r²SCAN+D3(BJ) gives an atomically thin sheet of InGaSSe2 (bilayer, 180° twist, Se on top of Ga) an interlayer binding energy Eb of the two sheets of 0.271 J/m^2.

LDA gives a sheet of ZnSnO3 (two layers, turned 180°, O over a deeper O) an interlayer binding energy Eb of the two sheets of 0.446 J/m^2.

PET-OMat-S+D3(BJ) (machine-learned potential) predicts that an atomically thin sheet of SnHgSe2 (tin mercury selenide) (bilayer, 180° twist, Se on top of Sn) has an interlayer binding energy Eb of the two sheets of 0.325 J/m^2.

rVV10 gives an atomically thin sheet of lutetium oxybromide (bilayer, parallel stacking, Br over O) an interlayer binding energy Eb of the two sheets of 0.293 J/m^2.